crystal; space group; system; functional; remark; result
Ti2CdPb; Pmmm; +1.5% biaxial strain in the (001) plane, other dimensions held; WC; -; lowest optical phonon at the zone centre (negative if imaginary) 66.04 cm⁻¹
In4PSb3; P-4m2; -; PET-MAD-S 1.6 (machine-learned potential); -; lowest optical phonon at the zone centre (negative if imaginary) 40.84 cm⁻¹
LuAlTa₂Se₈; #8; -; DFT (PBE); -; formation energy -0.78 eV per atom
Pd₂IrNiGe₂; #187; -; DFT-LDA; doubtful: it includes the strain energy of another functional's geometry; formation energy -0.27 eV per atom
HfCl4; P2/c; -1% uniaxial strain along [100]; HSE06@PBE; -; calculated band gap 5.46 eV
Hf₂ZrSe₆; #164; +1.6% (0001) biaxial strain, out-of-plane dimension fixed; PBE+D3(BJ); -; lowest optical phonon at the zone centre (negative if imaginary) 19.69 cm⁻¹
K₃TaNb₂O₉; #8; (001) biaxial strain, ε = +3%; DFT (PBE); -; calculated smallest direct gap 2.675 eV
CuPt-ordered GaAlAs₂; -; +2% (0001) biaxial strain, out-of-plane dimension fixed; r2SCAN meta-GGA; -; calculated smallest direct gap 0.749 eV